Calculated properties

an O vacancy near the interface of GeO2 on Ge(001), 4.9 Å into the amorphous GeO2 from interface 2, at a site bonded to 2 Ge, Fermi level at the VBM of Ge, against O2 molecules / DFT-HSE06 (remark: one site in one model; not converged with the cell's size; not checked against measurements) / formation energy (charge +2): 3.44 eV / formation energy (charge +1): 3.41 eV